First-principles data

Q: What does rVV10 give for a neutral Zr vacancy (site 1 of 2) in Hf3Zr2S3Se7 (space group P3m1) (45-atom cell, from the pure elements) (remark: doubtful)?
A: The E$_{f}$ is 6.94 eV.